First-principles data

KBiS2 (space group No. 166), neutral sulfur-site vacancy, 28-atom supercell, elemental reference states / r2SCAN+D4 / defect formation energy 2.61 eV
MnVC2 (space group P-6m2), neutral V vacancy, 36-atom cell, from the pure elements / PBEsol / defect formation energy 4.65 eV
ordered Sn0.25Ge0.25Si0.5O2 (space group No. 65), neutral silicon-site vacancy, 24-atom supercell, elemental reference states / PBE / defect formation energy 12.88 eV
LiPdGa2 (space group No. 225), neutral palladium-on-gallium antisite defect, 32-atom supercell, elemental reference states / LDA (remark: doubtful: it includes the strain energy of another functional's geometry) / defect formation energy -0.20 eV